Computed values

We ran HSE06 on r2SCAN geometries on an In atom (bonded to 5 O at 2.01 to 2.21 Å) in non-crystalline In–Ga–Zn oxide with [In]:[Ga]:[Zn] = 4:2:3 (melt-quench model no. 3, without defects) (remark: such values missed their lab check, which had only other elements; a learned potential made the glass) and found that its quadrupole coupling C_Q of ¹¹⁵In is -163 MHz.
We ran r2SCAN meta-GGA on ruthenium diffusing interstitially in o-HfO2 (Pca21) (path: the lowest for long-range travel along one line, charge +1) (remark: a rival form or path lies close; the supercell may bias an open shell's anisotropy; a loosely converged saddle; not checked against measurements) and found that its slope of the migration barrier with tensile biaxial strain in the (001) plane is -47 meV/% and its slope of the migration barrier with tensile strain under uniaxial stress along [100] is -27 meV/%.
We ran HSE06 hybrid DFT on a vacant Ga site with added H near the interface between amorphous SiO2 and the amorphous InGaZnO4 beneath it (z = 2.6 Å into amorphous InGaZnO4, with z = 0 at interface 1) (remark: one site in one model; includes a wider rearrangement of the stack; this method missed its lab check) and found that its transition level above valence band of amorphous InGaZnO4 (+2/+1) is 1.17 eV and its transition level above valence band of amorphous InGaZnO4 (0/-2) is 1.54 eV.
We ran rev-vdW-DF2 on one Zn atom on free-standing pristine monolayer 1H-NbS2 (at the transition state for passing through) and found that its distance from the sheet's mid-plane is 0.44 Å, its Bader charge of Zn is 0.60 e, its Hirshfeld moment of Zn is 0.00 μB, its net spin moment is 0 μB, its shortest Zn-S distance is 2.21 Å and its shortest Zn-Nb distance is 2.64 Å.
We ran ωB97M-V/SMD//B3LYP-D4 on the aqueous cleavage of the Si-N bond of Si(NH2)3-N(CH3)2 (a cluster model of SiCN) by HF2⁻ (3 further explicit waters, etchant at 1 mol/L, associative path) (remark: this method missed its lab check; ωB97M-V's Si-N barriers are far below those from measured etch rates) and found that its Gibbs energy barrier at 25 °C (largest rise from the reactants or any minimum reached first) is 21.0 kJ/mol, its log10 of the Eyring rate per bond in s⁻¹ (25 °C, 1 mol/L of etchant) is 9.1 and its log10 of the second-order Eyring rate constant per bond in L mol⁻¹ s⁻¹ (25 °C, dilute limit) is 9.1.
We ran RPBE ΔSCF on r2SCAN+rVV10 geometries on a surface Ta atom (bonded to 10 Ta, and to C of the adsorbate; 0.1 Å above the adsorbate-free surface's top heavy atom) beside reacted acetic acid (split into C2H3O (on Ta) and OH (on Ta)) on adsorbate-free Ta(110) (adsorbate coverage of 0.81 per nm²) (remark: other products may be lower) and found that its core-level Ta 4f7/2 binding energy (from the Fermi level, calibrated to one measured line) is 22.14 eV and its core-level Ta 4f7/2 binding-energy shift (relative to the substrate's own line) is 0.57 eV.
When the reaction HiPr-amd* → iPr-amd* + H* on Co(0001) (HiPr-amd: N,N'-diisopropylacetamidine, iPr-amd: N,N'-diisopropylacetamidinate) is calculated with RPBE//rev-vdW-DF2, the energy of the transition state relative to the gas-phase reactant is 1.65 eV.
When the first intermediate in the aqueous cleavage of the Si-N bond of Si(OH)3-N(SiH3)2 (a cluster model of silicon nitride) by NH2OH (by its O) (3 further explicit waters, etchant at 1 mol/L, associative path; at this point: adduct) is calculated with ωB97M-V/SMD//B3LYP-D4, the Si-N Wiberg bond order (bond to the leaving group) is 0.70, the intrinsic atomic orbital charge on the central Si is 1.81 e and the intrinsic atomic orbital charge on the leaving N is -1.33 e.
We ran LAK on r2SCAN geometries on an O atom (bonded to 3 In; 1.91 Å from the defect) at interstitial H (charge +1; as a hydroxyl; nearest metals In at 2.3 Å, In at 2.5 Å, In at 2.6 Å, Ga at 2.6 Å and In at 3.2 Å) in non-crystalline In–Ga–Zn oxide with [In]:[Ga]:[Zn] = 5:1:3 (remark: such values missed their lab check; a learned potential made the glass) and found that its quadrupole coupling C_Q of ¹⁷O is 4.44 MHz.
When a (130)-oriented ScSi surface (Cmcm) (outer planes as cut: Sc/Sc/Si/Si at depths of 0.0/0.4/0.8/2.1 Å, axes: 4.0 × 9.9 × 3.7 Å) is calculated with RPBE//rev-vdW-DF2 (remark: not checked against measurements), the surface energy (at mid-range chemical potentials) is 1.8 J/m2.
We ran r2SCAN with semicore states on an O atom (bonded to 2 In and 2 Zn at 1.95 to 2.23 Å) in amorphous ternary oxide containing indium and zinc in a mole ratio of 1 to 1 (melt-quench model no. 3, without defects) (remark: such values missed their lab check; a learned potential made the glass) and found that its quadrupole coupling C_Q of ¹⁷O is -2.32 MHz.
When Pca2₁ HfO2 with Ca on 3.12% and Nb on 6.25% of the cation sites (fully relaxed Hf29Nb2CaO64 supercell, one special quasi-random structure) is calculated with r2SCAN+rVV10, the mean static permittivity (at fixed strain) is 22.0, the static permittivity along the long axis a (at fixed strain) is 19.7, the static permittivity along b (at fixed strain) is 24.1 and the static permittivity along the polar axis c (at fixed strain) is 22.2.